{"compound": "AlB2N2P(100) slab", "space_group": "I-4m2", "system": "5.9 Å film", "method": "r²SCAN+D3(BJ)-ATM", "remark": "doubtful: the cells may differ in a second way, such as a distortion that only some of them made, so their differences needn't come from the stated change", "EA [eV]": 3.74}
{"compound": "InLa4Te3(100) slab", "space_group": "I4/mmm", "system": "6.4 Å film", "method": "r2SCAN", "mean nearest-neighbour (NN) spacing [angstrom]": 3.220, "film thickness measured between the outermost atomic centers [angstrom]": 3.781, "shortest interatomic contact [angstrom]": 3.103}